| formula | case | method | remark | result |
|---|---|---|---|---|
| bare (100) face of TiN | reaction Ru(EtCp)(dmpd) → Ru(EtCp)* + dmpd* (Ru(EtCp)(dmpd) = (2,4-dimethylpentadienyl)(ethylcyclopentadienyl)ruthenium) at a full inhibitor layer of butanethiol (bound by BuSH → C4H9S* + ½ H2; 5.6 per nm²), supercell area of 1.78 nm² | rev-vdW-DF2//r²SCAN+rVV10 | not checked against measurements; a surface atom is drawn up, over an unknown barrier; its electronic state is in doubt; the inhibitors move aside, over an unknown barrier; the reference layer relaxed to a lower form; the top may be a constrained point on the way into the layer | E_TS − E(separated reactants) 8.18 eV; change in transition-state energy due to the inhibitor (inhibited − uninhibited, most favorable site on each) 7.81 eV |
| OH-terminated amorphous SiO2 (4.1 OH nm⁻²) | reaction Ru(dmbd)(CO)3 → Ru(dmbd)(CO)2* + CO (Ru(dmbd)(CO)3 = tricarbonyl(2,3-dimethylbutadiene)ruthenium) at a full inhibitor layer of butylphosphonic acid (bound by BuPO3H2 + OH* → PC4H10O3* + H2O; 3.4 per nm²), supercell area of 1.45 nm² | r²SCAN+rVV10 | not checked against measurements; from a constrained structure, not a true saddle; one patch of a glass that a learned potential made; the slab has a lower form | E_TS − E(separated reactants) 4.47 eV; activation barrier from the adsorbed state 5.20 eV |
| Cu native-oxide surrogate, Cu2O(100) with 5.6 bridging OH per square nanometer | reaction O-H* + HfCl4 → O-HfCl3* + HCl at a full inhibitor layer of butanethiol (bound by BuSH + OH* → C4H9S* + H2O; 5.6 per nm²), less one molecule per cell,, supercell area of 1.43 nm² | rev-vdW-DF2//r²SCAN+rVV10 | not checked against measurements | E_TS − E(separated reactants) 0.87 eV; activation barrier from the adsorbed state 1.23 eV; change in transition-state energy due to the inhibitor (inhibited − uninhibited, most favorable site on each) 1.38 eV; final-state energy with products adsorbed, relative to reactants at infinite separation 0.73 eV; reaction energy including product desorption, relative to the separated reactants 0.63 eV |
| OH-terminated amorphous Ta2O5 (4.7 OH nm⁻²) | reaction O-[C3H9Si]* + MoCl5 → O-MoCl4* + [C3H9Si]Cl at a full inhibitor layer of (dimethylamino)trimethylsilane (bound by SiMe3(NMe2) + H* → SiC3H9* + C2H7N; 3.9 per nm²), supercell area of 1.27 nm² | HSE06-D3(BJ)//r²SCAN+rVV10 | not checked against measurements; a higher saddle may lie on the way; an unconfirmed saddle; one patch of a glass that a learned potential made; other bonds change too; the slab has a lower form | E_TS − E(separated reactants) 2.05 eV; activation barrier from the adsorbed state 2.70 eV |
| bare Mo(110) | reaction Ta(NMe2)5 → TaC8H23N4* + C2H6N* + H* (in which further bonds part too; Ta(NMe2)5 = pentakis(dimethylamido)tantalum), 1.12 nm² cell | rev-vdW-DF2//r²SCAN+rVV10 | r2SCAN+rVV10 missed its lab check on barriers; a lower path may exist; other bonds change too | E_TS − E(separated reactants) -1.84 eV |
| unmodified β-Ga2O3(010) surface | ligand transfer O* + NbF5 → O-NbF4* + F*, which hands F to a top Ga atom (originally bonded to 3 O), cell area 1.37 nm² | r²SCAN+rVV10 | not checked against measurements; a higher saddle may lie on the way; the saddle may be that of another motion; the surface is metastable, as it has a lower form | transition-state energy vs. reactants at infinite separation -3.46 eV; activation energy of the reverse reaction 0.97 eV |
| hydroxylated h-La2O3(0001) with 10.0 OH nm⁻² | reaction O-H* + HfCl4 → O-HfCl3* + HCl, supercell area of 1.20 nm² | HSE06-D3(BJ)//r²SCAN+rVV10 | r2SCAN+rVV10 missed its lab check on barriers; a higher saddle may lie on the way; other bonds change too; the saddle may be that of another motion; the slab has a lower form; the surface has many forms, and lower ones may exist | E_TS − E(separated reactants) -2.75 eV |
| bare C54-phase TiSi2(001) | reaction aniline → NHPh* + H* (by N-H scission, with further changes of bonds), supercell area of 1.57 nm² | r²SCAN+rVV10 | this method missed its lab check on barriers; other bonds change too; the slab has a lower form | E_TS − E(separated reactants) -0.71 eV |
| Ru(0001) (clean surface) | reaction [C2H3O2]* + Ta(NMe2)5 → NMe2* + [C2H3O2]Ta(NMe2)4* (Ta(NMe2)5 = pentakis(dimethylamido)tantalum) at a full inhibitor layer of acetic acid (bound by AcOH → C2H3O2* + ½ H2; 7.6 per nm²), less one molecule per cell,, supercell area of 1.57 nm² | rev-vdW-DF2//r²SCAN+rVV10 | not checked against measurements; from a constrained structure, not a true saddle | E_TS − E(separated reactants) 3.23 eV; activation barrier from the adsorbed state 3.75 eV |
| amorphous HfO2 with 6.7 × 10¹⁴ F atoms/cm² | reaction F* + BuSH → SBu* + HF (BuSH = butanethiol), supercell area of 1.19 nm² | ωB97M-V//r²SCAN+rVV10 | r2SCAN+rVV10 missed its lab check on barriers; one patch of a glass that a learned potential made; the slab has a lower form | E_TS − E(separated reactants) -0.06 eV |
| borophosphosilicate glass (Si28B6P4O75, B:P:Si = 3:2:14) | reaction P=O + NH3 → P(NH2)-OH of one molecule with one P=O bond, lowest located in a site search for this bond type | r²SCAN on r²SCAN+rVV10 geometries | barely checked against measurements; the glass is a bond-switching model; probably about 0.2 eV too low, to judge by coupled cluster on molecules | E_TS (vs. free gas + empty glass) 1.18 eV |
| OH-terminated amorphous Al2O3 (7.2 OH nm⁻²) | reaction O-H* + Mo(NtBu)2(NMe2)2 → O-Mo(NtBu)2(NMe2)* + HNMe2 (Mo(NtBu)2(NMe2)2 = bis(tert-butylimido)bis(dimethylamido)molybdenum) at a full inhibitor layer of bis(dimethylamino)dimethylsilane (bound by SiMe2(NMe2)2 + H* → SiC4H12N* + C2H7N; 1.8 per nm²), supercell area of 1.11 nm² | HSE06-D3(BJ)//r²SCAN+rVV10 | not checked against measurements; an unconfirmed saddle; one patch of a glass that a learned potential made; the slab has a lower form | E_TS − E(separated reactants) 0.53 eV; change in transition-state energy due to the inhibitor (inhibited − uninhibited, most favorable site on each) 1.74 eV |
| a-Si3N4 surface bearing 4.3 NH2 groups and 4.3 NH groups per nm² | reaction N-H* + Ta(NtBu)(NMe2)3 → N-Ta(NHtBu)(NMe2)3* (Ta(NtBu)(NMe2)3 = (tert-butylimido)tris(dimethylamido)tantalum), supercell area of 1.16 nm² | ωB97M-V//r²SCAN+rVV10 | r2SCAN+rVV10 missed its lab check on barriers; its edge-sharing tetrahedra may be unusually reactive; one patch of a glass that a learned potential made; the slab has a lower form | E_TS − E(separated reactants) -0.44 eV |
| OH-terminated amorphous InGaZnO4 (6.9 OH nm⁻²) | reaction O-[C3H9Si]* + Hf(NMe2)4 → O-Hf(NMe2)3* + [C3H9Si]NMe2 (Hf(NMe2)4 = tetrakis(dimethylamido)hafnium) at a full inhibitor layer of (dimethylamino)trimethylsilane (bound by SiMe3(NMe2) + H* → SiC3H9* + C2H7N; 3.4 per nm²), less one molecule per cell,, supercell area of 1.16 nm² | r²SCAN+rVV10 | not checked against measurements; one patch of a glass that a learned potential made; the slab has a lower form | E_TS − E(separated reactants) 1.65 eV; activation barrier from the adsorbed state 2.45 eV; final-state energy with products adsorbed, relative to reactants at infinite separation 1.09 eV; reaction energy including product desorption, relative to the separated reactants -0.02 eV |
| W(110) (clean surface) | reaction [C5H4N]* + Ru(tmm)(CO)3 → [C5H4N]Ru(tmm)(CO)2* + CO (Ru(tmm)(CO)3 = tricarbonyl(trimethylenemethane)ruthenium) at a full inhibitor layer of pyridine (bound by pyridine → C5H4N* + ½ H2; 4.7 per nm²), less one molecule per cell,, supercell area of 1.48 nm² | optB88-vdW//r²SCAN+rVV10 | not checked against measurements; a structure isn't fully relaxed; from a constrained structure, not a true saddle; the true top may be higher | E_TS − E(separated reactants) 0.65 eV; activation barrier from the adsorbed state 1.41 eV |
| m-ZrO2(-111) hydroxylated with 4.5 bridging OH nm⁻² | reaction O-[C3H9Si]* + MoCl5 → O-MoCl4* + [C3H9Si]Cl at a full inhibitor layer of (dimethylamino)trimethylsilane (bound by SiMe3(NMe2) + H* → SiC3H9* + C2H7N; 3.0 per nm²), less one molecule per cell,, supercell area of 1.33 nm² | optB88-vdW//r²SCAN+rVV10 | not checked against measurements; an unconfirmed saddle; other bonds change too | E_TS − E(separated reactants) -0.77 eV; activation barrier from the adsorbed state 1.21 eV |